DFT results

According to r2SCAN+SOC, tetragonal BaCuSeF (No. 129) (remark: doubtful: it includes the strain energy of another functional's geometry) has a formation energy of -2.25 eV/atom. At the r²SCAN level, orthorhombic ordered Cd0.75Hg0.25Se0.75S0.25 (No. 38) shows a formation energy of -0.62 eV/atom. At the r2SCAN+rVV10 level, tetragonal zirconium monotelluride (No. 129) shows a formation energy of -1.03 eV/atom. According to BEEF-vdW, rhombohedral Hf2Ti2VN5 (No. 166) (remark: doubtful: it includes the strain energy of another functional's geometry) has a formation energy of -1.47 eV/atom. At the mBEEF level, NiRh3Al8 (Pm-3m) shows a formation energy of -0.72 eV/atom. According to HSE, tetragonal Sc3Au2Cu (No. 123) (remark: doubtful: it includes the strain energy of another functional's geometry) has a formation energy of -0.67 eV/atom. At the PBEsol+D3(BJ) level, hexagonal Ag3In (No. 194) (remark: doubtful: it includes the strain energy of another functional's geometry) shows a formation energy of -0.05 eV/atom. At the GGA-PBEsol level, tetragonal MnCoNi2 (No. 139) shows a formation energy of 0.00 eV/atom. At the WC level, Ni5Cu4 (I4/mmm) (remark: doubtful: it includes the strain energy of another functional's geometry) shows a formation energy of 0.05 eV/atom. At the optPBE-vdW level, monoclinic AuAlS2 (No. 13) (remark: doubtful: it includes the strain energy of another functional's geometry) shows a formation energy of -0.82 eV/atom. At the r2SCAN+D3(BJ)-ATM level, Ga7AlTe3Se5 (P3m1) shows a formation energy of -0.57 eV/atom. At the vdW-DF3-opt2 level, monoclinic Al5NAs4 (No. 8) (remark: doubtful: it includes the strain energy of another functional's geometry) shows a formation energy of -0.56 eV/atom. According to MS-PBEl, NiAl2Ru2 (P4/m) has a formation energy of -0.55 eV/atom. At the HSE level, trigonal Au2In3 (No. 164) shows a formation energy of -0.18 eV/atom. According to GGA-PBEsol, SnPbSeTe (I-4m2) has a formation energy of -0.38 eV/atom. According to r²SCAN, BaSrZn4AlSn3 (I212121) has a formation energy of -0.40 eV/atom. At the MACE-MPA-0 (machine-learned potential) level, CaY3Bi4 (P2/c) shows a formation energy of -0.85 eV/atom. At the AM05 level, KLi2Sb (Pmmn) shows a formation energy of -0.53 eV/atom. According to HSE06+D3(BJ), a sheet of Hf4ZrS4Se6 (Cm) (1 layer) (remark: doubtful: it includes the strain energy of another functional's geometry) has a formation energy of -1.52 eV/atom. At the WC level, Pb4Cd2Te3Se3 (C2) (remark: doubtful: it includes the strain energy of another functional's geometry) shows a formation energy of -0.39 eV/atom. At the PET-MAD-S 1.6 (machine-learned potential) level, Ir3Rh3Al8 (Pm) shows a formation energy of -0.93 eV/atom. According to DFT-LDA, monoclinic ordered Bi2S0.5Se2.5 (No. 8) (remark: doubtful: it includes the strain energy of another functional's geometry) has a formation energy of -0.36 eV/atom. At the GGA-PBEsol level, orthorhombic Ti3SiO (No. 63) shows a formation energy of -1.59 eV/atom. According to rVV10, a freestanding sheet of triclinic ordered ReS0.5Te1.5 (No. 2) (1 layer) has a formation energy of -0.08 eV/atom.